{"formula": "C", "sg": "Fd-3m", "case": "interstitial B, net spin 1 μB at charge 0 and 0 μB at charge -1", "xc": "HSE", "remark": "the same atoms are lower as another defect; may be a broken-symmetry spin state; it has rearranged away from the named sites; such values missed their lab check", "Franck–Condon relaxation energy in charge state 0 after a vertical transition from charge state -1 [eV]": 0.37, "Huang-Rhys parameter for charge state 0, from the relaxed geometry of charge state -1": 7.4, "ħΩ (charge 0, 0/-1 configuration coordinate) [meV]": 50, "Franck–Condon relaxation energy in charge state -1 after a vertical transition from charge state 0 [eV]": 0.46, "Huang-Rhys parameter for charge state -1, from the relaxed geometry of charge state 0": 7.0, "ħΩ (charge -1, 0/-1 configuration coordinate) [meV]": 66}
{"formula": "2H-Se2W", "sg": "P63/mmc", "case": "Be-for-W substitution", "xc": "r2SCAN+rVV10 with HSE06 band edges", "remark": "a lower state may be missing; unreliable, as a larger cell changes the relaxation energy greatly", "E_rel (h⁺ capture at q = -2) [eV]": 0.17}
{"formula": "Si2N2O", "sg": "Cmc21", "case": "vanadium (V, which isn't a vacancy) on Si's site, net spin 0 μB at charge +1 and 1 μB at charge 0", "xc": "HSE", "remark": "such values missed their lab check", "Franck–Condon relaxation energy in charge state +1 after a vertical transition from charge state 0 [eV]": 0.89, "Huang-Rhys parameter for charge state +1, from the relaxed geometry of charge state 0": 14, "ħΩ (charge +1, +1/0 configuration coordinate) [meV]": 55, "Franck–Condon relaxation energy in charge state 0 after a vertical transition from charge state +1 [eV]": 0.91, "Huang-Rhys parameter for charge state 0, from the relaxed geometry of charge state +1": 14, "ħΩ (charge 0, +1/0 configuration coordinate) [meV]": 54}
{"formula": "tetragonal GeO2", "case": "Tc-for-Ge substitution, spin state with total moment 1 μB for defect charge +2 and 2 μB for defect charge +1", "xc": "HSE", "remark": "such values missed their lab check", "Franck–Condon relaxation energy in charge state +2 after a vertical transition from charge state +1 [eV]": 0.78, "Huang-Rhys parameter for charge state +2, from the relaxed geometry of charge state +1": 11, "ħΩ (charge +2, +2/+1 configuration coordinate) [meV]": 64, "Franck–Condon relaxation energy in charge state +1 after a vertical transition from charge state +2 [eV]": 0.79, "Huang-Rhys parameter for charge state +1, from the relaxed geometry of charge state +2": 11, "ħΩ (charge +1, +2/+1 configuration coordinate) [meV]": 65}
{"formula": "baddeleyite-type HfO2", "case": "N-for-O substitution paired with a Ta-for-Hf substitution, 4-fold Hf-coordinated O site, mean distance 2.20 Å, total magnetic moment 0 μB for q = 0 and 1 μB for q = -1", "xc": "r²SCAN", "remark": "from an extrapolated curve; such values missed their lab check", "Franck–Condon relaxation energy in charge state -1 after a vertical transition from charge state 0 [eV]": 0.65, "Huang-Rhys parameter for charge state -1, from the relaxed geometry of charge state 0": 13}
{"formula": "diamond cubic Si", "sg": "Fd-3m", "case": "Bi on Si's site next to interstitial Si, net spin 1 μB at charge 0 and 0 μB at charge -1", "xc": "HSE", "remark": "it has rearranged away from the named sites; such values missed their lab check", "Franck–Condon relaxation energy in charge state 0 after a vertical transition from charge state -1 [eV]": 0.04, "Huang-Rhys parameter for charge state 0, from the relaxed geometry of charge state -1": 1.8, "ħΩ (charge 0, 0/-1 configuration coordinate) [meV]": 20, "Franck–Condon relaxation energy in charge state -1 after a vertical transition from charge state 0 [eV]": 0.03, "Huang-Rhys parameter for charge state -1, from the relaxed geometry of charge state 0": 1.8, "ħΩ (charge -1, 0/-1 configuration coordinate) [meV]": 19}
{"formula": "GaInO4Zn", "sg": "P2/m", "case": "W-for-In substitution paired with a missing Zn atom, ordered cation arrangement, at the In site with 6 O nearest neighbours, mean distance 2.19 Å, net magnetization 0 μB in charge state +1 and 1 μB in charge state 0", "xc": "r²SCAN", "remark": "one charge would lose its carrier to a band; from an extrapolated curve; such values missed their lab check", "Franck–Condon relaxation energy in charge state 0 after a vertical transition from charge state +1 [eV]": 0.75, "Huang-Rhys parameter for charge state 0, from the relaxed geometry of charge state +1": 17}
{"formula": "4H-CSi", "sg": "P63mc", "case": "vanadium-for-Si substitution paired with a H interstitial, quasi-cubic Si site, spin moment 1 μB in charge state +1 and 2 μB in charge state 0", "xc": "r²SCAN", "remark": "such values missed their lab check", "Franck–Condon relaxation energy in charge state +1 after a vertical transition from charge state 0 [eV]": 0.44, "Huang-Rhys parameter for charge state +1, from the relaxed geometry of charge state 0": 12, "ħΩ (charge +1, +1/0 configuration coordinate) [meV]": 32, "Franck–Condon relaxation energy in charge state 0 after a vertical transition from charge state +1 [eV]": 0.45, "Huang-Rhys parameter for charge state 0, from the relaxed geometry of charge state +1": 13, "ħΩ (charge 0, +1/0 configuration coordinate) [meV]": 30}
{"formula": "cubic Sc2O3", "sg": "Ia-3", "case": "N on O's site, net spin 1 μB at charge 0 and 0 μB at charge -1", "xc": "HSE", "remark": "such values missed their lab check", "Franck–Condon relaxation energy in charge state 0 after a vertical transition from charge state -1 [eV]": 1.13, "Huang-Rhys parameter for charge state 0, from the relaxed geometry of charge state -1": 20, "ħΩ (charge 0, 0/-1 configuration coordinate) [meV]": 50, "Franck–Condon relaxation energy in charge state -1 after a vertical transition from charge state 0 [eV]": 1.19, "Huang-Rhys parameter for charge state -1, from the relaxed geometry of charge state 0": 20, "ħΩ (charge -1, 0/-1 configuration coordinate) [meV]": 55}
{"formula": "sphalerite (SZn)", "case": "Pb-for-Zn substitution, spin state with total moment 1 μB for defect charge +1 and 0 μB for defect charge 0", "xc": "DD-r2SCAN", "remark": "such values missed their lab check", "Franck–Condon relaxation energy in charge state +1 after a vertical transition from charge state 0 [eV]": 0.42, "Huang-Rhys parameter for charge state +1, from the relaxed geometry of charge state 0": 13, "ħΩ (charge +1, +1/0 configuration coordinate) [meV]": 31, "Franck–Condon relaxation energy in charge state 0 after a vertical transition from charge state +1 [eV]": 0.48, "Huang-Rhys parameter for charge state 0, from the relaxed geometry of charge state +1": 15, "ħΩ (charge 0, +1/0 configuration coordinate) [meV]": 31}
{"formula": "ordered Hf0.5Zr0.5O2", "sg": "Pc", "case": "Si-for-Hf substitution paired with a missing O atom, O site, 2 Hf + 1 Zr neighbours at a mean 2.11 Å, net moment 0 μB at charge +2 and 1 μB at charge +1", "xc": "r²SCAN", "remark": "one charge is never the lowest (negative U); from an extrapolated curve; such values missed their lab check", "Franck–Condon relaxation energy in charge state +1 after a vertical transition from charge state +2 [eV]": 1.06, "Huang-Rhys parameter for charge state +1, from the relaxed geometry of charge state +2": 34}
{"formula": "low quartz (O2Si)", "case": "Zr-for-Si substitution paired with a missing Si atom, total magnetization (μB): 0 for q = -2, 1 for q = -3, metastable minimum for q = -2", "xc": "DD-r2SCAN", "remark": "it has rearranged away from the named sites; the same atoms are lower as another defect; a lower electronic state was found; one charge is never the lowest (negative U); an unsure charge correction; such values missed their lab check", "Franck–Condon relaxation energy in charge state -2 after a vertical transition from charge state -3 [eV]": 3.86, "Franck–Condon relaxation energy in charge state -3 after a vertical transition from charge state -2 [eV]": 5.18}
{"formula": "theta-Al2O3", "sg": "C2/m", "case": "vacancy of Al, on the Al site with 4 O neighbours at a mean 1.77 Å, net spin 1 μB at charge -2 and 0 μB at charge -3", "xc": "r²SCAN", "remark": "an unsure charge correction; such values missed their lab check", "Franck–Condon relaxation energy in charge state -2 after a vertical transition from charge state -3 [eV]": 0.91, "Huang-Rhys parameter for charge state -2, from the relaxed geometry of charge state -3": 13, "ħΩ (charge -2, -2/-3 configuration coordinate) [meV]": 56, "Franck–Condon relaxation energy in charge state -3 after a vertical transition from charge state -2 [eV]": 1.38, "Huang-Rhys parameter for charge state -3, from the relaxed geometry of charge state -2": 19, "ħΩ (charge -3, -2/-3 configuration coordinate) [meV]": 64}
{"formula": "zircon-type HfO4Si", "case": "F-for-O substitution, spin state with total moment 1 μB for defect charge 0 and 0 μB for defect charge -1", "xc": "r²SCAN", "remark": "one charge is never the lowest (negative U); such values missed their lab check", "Franck–Condon relaxation energy in charge state 0 after a vertical transition from charge state -1 [eV]": 1.78, "Huang-Rhys parameter for charge state 0, from the relaxed geometry of charge state -1": 39, "ħΩ (charge 0, 0/-1 configuration coordinate) [meV]": 41, "Franck–Condon relaxation energy in charge state -1 after a vertical transition from charge state 0 [eV]": 1.78, "Huang-Rhys parameter for charge state -1, from the relaxed geometry of charge state 0": 31, "ħΩ (charge -1, 0/-1 configuration coordinate) [meV]": 54}
{"formula": "OZn", "case": "Ag-for-Zn substitution paired with a missing O atom, spin state with total moment 1 μB for defect charge +2 and 0 μB for defect charge +1", "xc": "HSE", "remark": "such values missed their lab check", "Franck–Condon relaxation energy in charge state +1 after a vertical transition from charge state +2 [eV]": 0.98}
{"formula": "SeZn", "case": "Cr-for-Zn substitution, spin state with total moment 4 μB for defect charge 0 and 5 μB for defect charge -1", "xc": "HISS", "remark": "such values missed their lab check", "Franck–Condon relaxation energy in charge state 0 after a vertical transition from charge state -1 [eV]": 0.22, "Huang-Rhys parameter for charge state 0, from the relaxed geometry of charge state -1": 13, "ħΩ (charge 0, 0/-1 configuration coordinate) [meV]": 14, "Franck–Condon relaxation energy in charge state -1 after a vertical transition from charge state 0 [eV]": 0.23, "Huang-Rhys parameter for charge state -1, from the relaxed geometry of charge state 0": 13, "ħΩ (charge -1, 0/-1 configuration coordinate) [meV]": 15}
{"formula": "rhombohedral AlLaO3", "sg": "R-3c", "case": "N-for-O substitution, total magnetization (μB): 0 for q = +3, 1 for q = +2, metastable minimum for q = +3", "xc": "DD-r2SCAN", "remark": "a lower electronic state was found; one charge is never the lowest (negative U); from an extrapolated curve; such values missed their lab check", "Franck–Condon relaxation energy in charge state +2 after a vertical transition from charge state +3 [eV]": 5.40}
{"formula": "β-Ga2O3", "sg": "C2/m", "case": "Ti-for-Ga substitution paired with a H interstitial, Ga site with 6 O ligands, mean bond length 2.00 Å, net spin moment 0 μB when the charge is +2 and 1 μB when it is +1, metastable geometry at charge +1", "xc": "HISS", "remark": "the pair isn't bound at some charges; such values missed their lab check", "Franck–Condon relaxation energy in charge state +2 after a vertical transition from charge state +1 [eV]": 1.16, "Huang-Rhys parameter for charge state +2, from the relaxed geometry of charge state +1": 19, "ħΩ (charge +2, +2/+1 configuration coordinate) [meV]": 56, "Franck–Condon relaxation energy in charge state +1 after a vertical transition from charge state +2 [eV]": 1.20, "Huang-Rhys parameter for charge state +1, from the relaxed geometry of charge state +2": 21, "ħΩ (charge +1, +2/+1 configuration coordinate) [meV]": 54}
{"formula": "AlN", "case": "Mo-for-Al substitution, spin state with total moment 2 μB for defect charge +1 and 1 μB for defect charge 0", "xc": "HISS", "remark": "the spin is unsure; such values missed their lab check", "Franck–Condon relaxation energy in charge state +1 after a vertical transition from charge state 0 [eV]": 0.80, "Huang-Rhys parameter for charge state +1, from the relaxed geometry of charge state 0": 16, "ħΩ (charge +1, +1/0 configuration coordinate) [meV]": 41, "Franck–Condon relaxation energy in charge state 0 after a vertical transition from charge state +1 [eV]": 0.80, "Huang-Rhys parameter for charge state 0, from the relaxed geometry of charge state +1": 16, "ħΩ (charge 0, +1/0 configuration coordinate) [meV]": 41}
{"formula": "cubic BP", "case": "Pd interstitial", "xc": "DD-RSH-CAM", "remark": "a lower state may be missing; unreliable, as a larger cell changes the relaxation energy greatly; this method missed its lab check on levels", "Franck–Condon shift for electron capture at charge +1 [eV]": 0.47, "average phonon energy ⟨ħω⟩ for electron trapping at a defect of charge +1 [meV]": 38}
{"formula": "cubic In2O3", "case": "Hg-for-In substitution, 6-fold O-coordinated In site, mean distance 2.19 Å, total magnetic moment 0 μB for q = +1 and 1 μB for q = 0", "xc": "r²SCAN", "remark": "such values missed their lab check", "Franck–Condon relaxation energy in charge state +1 after a vertical transition from charge state 0 [eV]": 0.55, "Huang-Rhys parameter for charge state +1, from the relaxed geometry of charge state 0": 13, "ħΩ (charge +1, +1/0 configuration coordinate) [meV]": 33, "Franck–Condon relaxation energy in charge state 0 after a vertical transition from charge state +1 [eV]": 0.78, "Huang-Rhys parameter for charge state 0, from the relaxed geometry of charge state +1": 19, "ħΩ (charge 0, +1/0 configuration coordinate) [meV]": 35}
{"formula": "CdTe", "case": "As-for-Te substitution, spin state with total moment 1 μB for defect charge 0 and 0 μB for defect charge -1", "xc": "HSE", "remark": "one charge is never the lowest (negative U); from an extrapolated curve; such values missed their lab check", "Franck–Condon relaxation energy in charge state 0 after a vertical transition from charge state -1 [eV]": 0.11, "Huang-Rhys parameter for charge state 0, from the relaxed geometry of charge state -1": 13}
{"formula": "rutile O2Ti", "case": "vanadium-for-Ti substitution, spin state with total moment 0 μB for defect charge +1 and 1 μB for defect charge 0", "xc": "r²SCAN", "remark": "depends on the cell's size; from an extrapolated curve; such values missed their lab check", "Franck–Condon relaxation energy in charge state 0 after a vertical transition from charge state +1 [eV]": 1.00, "Huang-Rhys parameter for charge state 0, from the relaxed geometry of charge state +1": 29}
{"formula": "baddeleyite (O2Zr)", "case": "Zn-for-Zr substitution, spin state with total moment 1 μB for defect charge -1 and 0 μB for defect charge -2", "xc": "HISS", "remark": "one charge is never the lowest (negative U); such values missed their lab check", "Franck–Condon relaxation energy in charge state -1 after a vertical transition from charge state -2 [eV]": 1.36, "Huang-Rhys parameter for charge state -1, from the relaxed geometry of charge state -2": 40, "ħΩ (charge -1, -1/-2 configuration coordinate) [meV]": 29, "Franck–Condon relaxation energy in charge state -2 after a vertical transition from charge state -1 [eV]": 1.61, "Huang-Rhys parameter for charge state -2, from the relaxed geometry of charge state -1": 45, "ħΩ (charge -2, -1/-2 configuration coordinate) [meV]": 32}
{"formula": "cuprite Cu2O", "case": "Cl-for-O substitution, spin state with total moment 0 μB for defect charge +1 and 1 μB for defect charge 0", "xc": "DD-r2SCAN", "remark": "it has rearranged away from the named sites; one charge is never the lowest (negative U); from an extrapolated curve; such values missed their lab check", "Franck–Condon relaxation energy in charge state 0 after a vertical transition from charge state +1 [eV]": 1.31}
{"formula": "GaN", "case": "Si-for-Ga substitution paired with a missing Ga atom, spin state with total moment 1 μB for defect charge -1 and 0 μB for defect charge -2", "xc": "HSE", "remark": "such values missed their lab check", "Franck–Condon relaxation energy in charge state -1 after a vertical transition from charge state -2 [eV]": 0.56, "Huang-Rhys parameter for charge state -1, from the relaxed geometry of charge state -2": 13, "ħΩ (charge -1, -1/-2 configuration coordinate) [meV]": 37, "Franck–Condon relaxation energy in charge state -2 after a vertical transition from charge state -1 [eV]": 0.66, "Huang-Rhys parameter for charge state -2, from the relaxed geometry of charge state -1": 14, "ħΩ (charge -2, -1/-2 configuration coordinate) [meV]": 40}
{"formula": "cubic AsB", "sg": "F-43m", "case": "Ta-for-B substitution", "xc": "HSE", "remark": "unreliable, as a larger cell changes the relaxation energy greatly", "Franck–Condon shift for electron capture at charge +1 [eV]": 0.08}
{"formula": "Ge", "case": "Ga substitutional paired with an In substitutional, spin state with total moment 1 μB for defect charge -1 and 0 μB for defect charge -2", "xc": "DD-r2SCAN", "remark": "the pair isn't bound at some charges; from an extrapolated curve; such values missed their lab check", "Franck–Condon relaxation energy in charge state -1 after a vertical transition from charge state -2 [eV]": 0.12, "Huang-Rhys parameter for charge state -1, from the relaxed geometry of charge state -2": 7.9}
{"formula": "2H-WS2", "sg": "P63/mmc", "case": "Ti on W's site, net spin 0 μB at charge 0 and 1 μB at charge -1", "xc": "DD-r2SCAN", "remark": "such values missed their lab check", "Franck–Condon relaxation energy in charge state 0 after a vertical transition from charge state -1 [eV]": 0.01, "Huang-Rhys parameter for charge state 0, from the relaxed geometry of charge state -1": 0.38, "ħΩ (charge 0, 0/-1 configuration coordinate) [meV]": 17, "Franck–Condon relaxation energy in charge state -1 after a vertical transition from charge state 0 [eV]": 0.01, "Huang-Rhys parameter for charge state -1, from the relaxed geometry of charge state 0": 0.37, "ħΩ (charge -1, 0/-1 configuration coordinate) [meV]": 17}
{"formula": "h-BN", "sg": "P63/mmc", "case": "N on B's site, net spin 0 μB at charge 0 and 1 μB at charge -1", "xc": "HISS", "remark": "a lower electronic state was found; the same atoms are lower as another defect; such values missed their lab check", "Franck–Condon relaxation energy in charge state 0 after a vertical transition from charge state -1 [eV]": 2.84}
{"formula": "tetragonal O3SrTi", "case": "missing Ti atom, total magnetization (μB): 1 for q = -1, 0 for q = -2, metastable minimum for q = -1", "xc": "r²SCAN", "remark": "one charge is never the lowest (negative U); one charge would lose its carrier to a band; depends on the cell's size; may include a distortion of the host itself; from an extrapolated curve; such values missed their lab check", "Franck–Condon relaxation energy in charge state -1 after a vertical transition from charge state -2 [eV]": 1.00, "Huang-Rhys parameter for charge state -1, from the relaxed geometry of charge state -2": 31}
{"formula": "zinc-blende GaAs", "sg": "F-43m", "case": "Se on As's site next to a vacancy of As, net spin 0 μB at charge 0 and 1 μB at charge -1", "xc": "r²SCAN", "remark": "one charge is never the lowest (negative U); the same atoms are lower as another defect; it has rearranged away from the named sites; from an extrapolated curve; such values missed their lab check", "Franck–Condon relaxation energy in charge state 0 after a vertical transition from charge state -1 [eV]": 0.27}